Simulation summary

crystal  case  theory  remark  Fermi level position above the In$_{0.5}$Ga$_{0.5}$As VBM where the stable charge state changes between +1 and 0 [eV]  Fermi level position above the In$_{0.5}$Ga$_{0.5}$As VBM where the stable charge state changes between +1 and -1 [eV]  Fermi level position above the In$_{0.5}$Ga$_{0.5}$As VBM where the stable charge state changes between 0 and -1 [eV]
V_As–2H complex near the Al$_2$O$_3$/cation-terminated In$_{0.5}$Ga$_{0.5}$As(001) interface  2.0 Å into the In0.5Ga0.5As from interface 1, the upper cation-terminated (001) face of In0.5Ga0.5As against Al2O3  DFT (r2SCAN)  one site in one model; one charge is only metastable; includes a wider rearrangement of the stack; the same calculation in HSE06 missed its lab check  0.52  0.39  0.26